DFT results

Calculations on PdCoSi in No. 129 with PET-OMat-S (machine-learned potential) yield an elastic constant C44 of 56.93 GPa, a Poisson's ratio (Hill average) of 0.347, a longitudinal speed of sound in a polycrystal of 5.575 km/s, a transverse speed of sound in a polycrystal of 2.696 km/s and an elastic Debye temperature of 384.9 K.
Calculations on K2NiF4-type Ca2SiO4 in I4/mmm with TASK yield a computed smallest direct gap of 6.829 eV.
With BEEF-vdW, we obtain for a Ta-for-Ti substitution (site 2 of 3) in Ni₆Ti₅Mg in No. 12 (1 in every 10 substituted) (remark: doubtful: it includes the strain energy of another functional's geometry) a substitution energy of 0.65 eV.
Calculations on Ta₂PbCdO₇ in No. 74 with DFT-HSE06 yield a computed band gap of 3.46 eV.
With DFT-r2SCAN, we obtain for neutral Mg on the Y site in Zn₃YMg₃ in No. 176 (supercell size: 28 atoms) a density of states within about 0.4 eV of the Fermi level of 0.379 states/eV per atom.
Calculations on the (001) surface of Pt2GaSi in P21/m (12.5 Å film) with DFT (LDA) yield a density of states within about 0.2 eV of the Fermi level of 0.333 states/eV per atom.
Calculations on the (001) surface of MnIr2Ni6 in P-1 (10.8 Å film) with DFT-r2SCAN (remark: not the ground state) yield a density of states within about 0.2 eV of the Fermi level of 0.869 states/eV per atom, a spin polarisation near the Fermi level of -38.31 % and a largest spin moment on one atom of 3.503 μB.
With EV93, we obtain for the (1 0 0) facet of orthorhombic AlGdO₃ (d_slab = 5.3 Å) a largest spin moment on one atom of 6.750 μB.
With r2SCAN+D3(BJ), we obtain for I substituting for Se (site 1 of 4) in TaSe2 in P-6m2 (1 in 24) a substitution energy of 0.23 eV.
Calculations on a (100)-cut slab of CuRhSr₂O₆ (ca. 10 Å thick, outermost oxygen exchanged for nitrogen) with DFT-HSE06 (remark: doubtful) yield an electron affinity of 4.32 eV.
With DFT-PBEsol, we obtain for In₅Hf₄Mg in No. 123 a density of states within about 0.2 eV of the Fermi level of 0.540 states/eV per atom.
With DFT (LDA), we obtain for a Pt-for-Fe substitution (site 2 of 4) in GaFe₈Sc₃ in No. 160 (12.5% Pt doping) a density of states within about 0.4 eV of the Fermi level of 1.002 states/eV per atom, a spin polarisation near the Fermi level of -18.49 %, a net spin moment of the cell of 9.725 μB and a largest spin moment on one atom of 1.568 μB.
Calculations on the (112̄0) facet of Cu₄Ni₃Co in No. 160 (d_slab = 6.2 Å) with DFT-PBEsol yield a surface energy of 2.36 J/m².
With DFT-r2SCAN, we obtain for ZnFeO₃ in No. 148 a density of states within about 0.4 eV of the Fermi level of 0.327 states/eV per atom, a spin polarisation near the Fermi level of 95.42 % and a largest spin moment on one atom of 3.376 μB.
With DFT-HSE06, we obtain for neutral Ti on the Ir site in IrTiP in No. 62 (24-atom host supercell, chemical potentials taken from the elemental phases) (remark: doubtful: it includes the strain energy of another functional's geometry) a formation energy of 0.68 eV.
With vdW-DF2, we obtain for Al₆In₃BC₂ in No. 12 (remark: doubtful: the reference from which the result counts may be unsound) a formation energy of -0.04 eV per atom.